## moganite (silicon(IV) oxide), under uniaxial strain of -1.5% in the [100] direction
HSE06 results
theoretical band gap: 7.84 eV
expt.: unstrained SiO2 (phase not stated): band gap = 9.0 eV (300 K)

## MgHg₂Zn₃Te₆ (P3m1), under biaxial strain of -2.4% in the (101̄0) plane
LDA results
theoretical band gap: 0.34 eV